{"formula": "Pb2TeBr2", "sg": "R-3m", "xc": "HSE06 hybrid DFT", "computed energy gap [eV]": 2.24}
{"formula": "Li3Ti3Ir3SnSi2", "sg": "Imm2", "xc": "DFT (PBEsol)", "remark": "without LO-TO splitting", "highest-frequency Γ mode without LO–TO splitting [1/cm]": 490}
{"formula": "Ni4LiCu", "sg": "P2/m", "xc": "r2SCAN+rVV10", "mean density of states in a window of roughly ±0.4 eV centred on E_F [states/eV per atom]": 0.869, "spin polarization near the Fermi level [%]": -64.13, "largest atomic spin magnetic moment [μB]": 0.673, "mixing energy relative to Ni2Cu and Ni2Li in the P-3m1 structure [meV/atom]": -23.01}
{"formula": "Cs2RbInF4", "sg": "P2/m", "xc": "PET-MAD-S 1.6+D3(BJ) (machine-learned potential)", "remark": "without LO-TO splitting", "highest-frequency Γ mode without LO–TO splitting [1/cm]": 238}
{"formula": "Y2PtPdP2", "sg": "P-6m2", "xc": "DFT (PBEsol)", "theoretical density [g/cm³]": 8.135, "average distance from each atom to its closest neighbor [Å]": 2.585, "unit cell dimension a [Å]": 4.091, "c-axis lattice parameter [Å]": 7.623, "avg. NN distance at the Y site (12 neighbors) [Å]": 3.035}
{"formula": "Na2HfWO6", "sg": "R-3", "xc": "TPSSh", "computed energy gap [eV]": 3.26}
{"formula": "AgCuAl2Se4", "sg": "I-42m", "xc": "DFT (PBEsol)", "ΔH_f [eV/atom]": -0.56}
{"formula": "Ti8CN", "sg": "Fm-3m", "xc": "PET-MAD-S 1.6 (machine-learned potential)", "bulk modulus K [GPa]": 158}
{"formula": "KYF4 (potassium yttrium tetrafluoride)", "sg": "P4/mmm", "xc": "DFT (PBEsol)", "long-wavelength refractive index n_∞ averaged over polarisation directions": 1.513, "linear birefringence (e-ray index minus o-ray index)": -0.035}
{"formula": "SrCaAl2Si2O8F2", "sg": "C2", "case": "-2.25% biaxial (010) strain at constant perpendicular cell length", "xc": "r2SCAN meta-GGA", "softest optical mode frequency at q = 0 (negative if unstable) [1/cm]": 70.24, "average ε_∞": 2.814, "long-wavelength refractive index n_∞ averaged over polarisation directions": 1.678}
{"formula": "K2PdS2", "sg": "Immm", "xc": "B3PW91", "V/N [A^3/atom]": 24.8}
{"formula": "Ru2NiAl3", "sg": "P-3m1", "case": "+1.5% biaxial strain in the (0001) plane", "xc": "vdW-DF3-opt2", "computed energy gap [eV]": 0.00}